Computed values

At the r²SCAN level, YRbCs₂F₆ (Fm3̄m) (remark: has imaginary modes) shows an ε_∞ of 2.12, a refractive index of 1.45, a refractive index anisotropy (Δn) of 0.000, an electronic zero-frequency reflectivity R(0) of 0.034, an electronic polarisability of 14.6 Å³ per formula unit and a highest polar longitudinal optical phonon frequency of 468 cm-1.